Simulation summary

Task: estimate the TASK result for interstitial H near the interface of HfO2/SiO2 on Si(110) (2.7 Å into the amorphous SiO2 from interface 3, the second interface of SiO2 with HfO2, bonded to 1 O at charge +1, bonded to 1 Hf at charge -1) (remark: one site in one model; its depth differs with its charge; the same calculation in HSE06 missed its lab check).
Answer: thermodynamic charge-state transition energy (+1/-1) from the top of the silicon valence band 0.69 eV

Task: estimate the HISS result for interstitial hydrogen near the HfO2/Si(001) heterointerface (0.9 Å into the Si from interface 1, the upper (001) face of Si against HfO2, bonded to 1 O at charge +1, bonded to 1 Si at charge -1) (remark: one site in one model; one charge is only metastable; its depth differs with its charge; the same calculation in HSE06 missed its lab check).
Answer: thermodynamic charge-state transition energy (+1/0) from the top of the silicon valence band 1.85 eV